Computed values

RPBE + transition-state theory with r2SCAN vibrations gives Ru₂Si in Pnma, No. 62 (no deviation from stoichiometry) (remark: the same calculation in r2SCAN missed its lab check on diffusion in compounds; a lower path may exist) a Arrhenius activation energy at 300 °C of the net-transport (not tracer) diffusivity of Ru (along a) of 3.04 eV, a log10 of the net-transport (not tracer) diffusivity of Ru in cm²/s at 100 °C (along a) of -42.0, a log10 of the net-transport (not tracer) diffusivity of Ru in cm²/s at 300 °C (along a) of -27.7 and a log10 of the net-transport (not tracer) diffusivity of Ru in cm²/s at 400 °C (along a) of -23.7.